DFT results

compound; case; functional; remark; reaction energy of filling the O vacancy (negative if favourable) (from ½N2, charge 0 when empty and -1 when filled, Fermi level at the conduction band minimum) [eV]; reaction energy of filling the O vacancy (negative if favourable) (from ½N2, charge +2 when empty and -1 when filled, Fermi level at the conduction band minimum) [eV]
N on O's site in amorphous InGaZnO4; at an O site originally bonded to Ga at 1.93 Å, Zn at 1.95 Å, Ga at 1.97 Å; DD-PBE0; "a learned potential made the glass; not checked against measurements, and a related check on crystals missed; one site in one model"; 0.26; 0.63